Computed values

We ran r²SCAN+rVV10 on the band of the Si-Cl stretch of Cl bonded to Si (mixed with the Si-Si stretch of Si bonded to three Cl and Si; one mode per cell) at the reacting site after the step SiCl2(g) + Cl* → SiCl3* (at a surface Si atom) on Cl/Si(001)-(2×1) (2.4 nm² cell) (remark: the product may have lower forms) and found that its proportion of the band due to the named motion is 57 %.

When the band of the torsion of OH bonded to Si (one mode per cell) at the reacting site before the step Hf-O-H* + TiCl4 → Hf-O-TiCl3* + HCl (earlier: HfCl4 binds at O-H and loses Cl as HCl, then H2O replaces the grafted group's Cl with OH, releasing HCl (three times)) on alpha-cristobalite SiO2 (101) surface carrying 4.9 × 10¹⁴ single silanols/cm² (1.6 nm² cell) is calculated with r²SCAN+rVV10, the proportion of the band due to the named motion is 76 %.

We ran r²SCAN+rVV10 on the band of the bend of CH bonded to two C and Ru (mixed with the C-C stretch of CH bonded to two C and Ru; the 2nd highest in wavenumber of 4 such; 2 modes per cell) at the reacting site after the step O-H* + Ru(EtCp)(dmpd) → O-Ru(EtCp)* + Hdmpd (dmpd = 2,4-dimethylpentadienyl) on hydroxylated (-111) surface of monoclinic HfO2 with 2.3 terminal OH/nm² and 2.3 bridging OH/nm² (1.3 nm² cell) (remark: the product may have lower forms) and found that its proportion of the band due to the named motion is 47 %.

When the band of the skeletal bend at Si bonded to three F and two Ru (mixed with the symmetric Ru-Si stretch of Si bonded to three F and two Ru; the higher in wavenumber of 2 such; one mode per cell) at the reacting site before the step F* + SiF3* → SiF4 (earlier: SiF4 dissociates at its bond to F) on clean Ru(0001) surface (1.0 nm² cell) is calculated with r²SCAN+rVV10, the proportion of the band due to the named motion is 51 %.